RPA+ on HSE06's orbitals predicts that interstitial S diffusion in monoclinic ZrO$_2$ (doubly positive) (remark: In earlier runs, with structures that HSE06 relaxed itself, its barrier was 2.32 eV, so r2SCAN's may not suit this or the later methods; this method missed its lab check) has an E$_{mig}$ (within the (1 0 0) plane) of 2.40 eV.

HSE06 on a learned potential's paths gives interstitial Y diffusion in B1 YN (ion charge: 3, path: the easiest) a diffusion energy barrier of 1.24 eV.

r2SCAN gives diffusion of the Ti$_{\mathrm{B}}$-V$_{\mathrm{B}}$ complex in zinc blende BAs [No. 216] (doubly negative) (remark: In r2SCAN, at the lowest form, the triplet lies only +0.22 eV from the closed shell before it relaxes, and it has a path only in the smaller cell) an E$_m$ (3D) of 3.69 eV.

r2SCAN gives interstitial Zn diffusion in zinc blende AlAs [No. 216] (doubly positive) an E$_m$ (3D) of 0.59 eV.

r2SCAN on a learned potential's paths predicts that interstitial La diffusion in intermetallic La$_3$Ir$_2$ [No. 148] (path: the easiest) has a diffusion energy barrier of 0.63 eV.

HSE06 predicts that interstitial Sb diffusion in diamond-cubic C [No. 227] (singly positive, unpaired electrons: 2) (remark: The final single points moved r2SCAN's barrier by +0.16 eV, so it depends on the k-points, or on which electronic state a run finds; If the spin changes on the way, to 0 unpaired electrons, the barrier in r2SCAN could be as low as 5.20 eV; If the spin changes on the way, to 0 unpaired electrons, the barrier in HSE06 could be as low as 5.27 eV) has an E$_m$ (3D) of 6.43 eV.

r2SCAN predicts that interstitial Ni diffusion in rock salt MgO (net charge 0) (remark: this method missed its lab check) has an E$_m$ (3D) of 0.57 eV.

HSE06 predicts that interstitial N diffusion in zinc blende InP (net charge 0, unpaired electrons: 1) (remark: In r2SCAN, at the highest saddle, a mostly filled level lies 0.20 eV above the host's conduction edge, so with that method's gap the defect may not hold this charge there) has an E$_m$ (3D) of 1.44 eV.